Q: What does harmonic transition-state theory on RPBE//rev-vdW-DF2 give for the reaction Rh(C2H4)2(Cp)* → Rh(C2H4)2* + (Cp)* on Rh(111) precovered with 1.3 (Cp) per nm² (in-plane cell area 1.57 nm²) (remark: the path may rise further; only an estimate, as no saddle converged; may be too fast, as any rise to the separated fragments isn't counted; the reactant is unbound in this method, so this means little)?
A: The 200 °C forward rate constant, log10(k/s⁻¹) is 8.3, the 300 °C forward rate constant, log10(k/s⁻¹) is 9.1 and the 400 °C forward rate constant, log10(k/s⁻¹) is 9.8.

Task: estimate the harmonic transition-state theory on rev-vdW-DF2 result for splitting of BH₂OC(CH₃)(CHC(CH₃)(O))* on Ir(100) into co-product adsorbates acetylacetonate (acac*) and BH₂* (acac: acetylacetonate) (remark: this method missed its lab check on barriers; a bond is so stretched that an adsorbate may be little more than its pieces; a lower, chelated state may have been missed; the barrier may be far too high, as the path may not begin at the reactant's lowest pose; a reactant or product has no intact minimum; further bonds break past the saddle).
Answer: 200 °C forward rate constant, log10(k/s⁻¹) -0.2, 300 °C forward rate constant, log10(k/s⁻¹) 2.2 and 400 °C forward rate constant, log10(k/s⁻¹) 3.9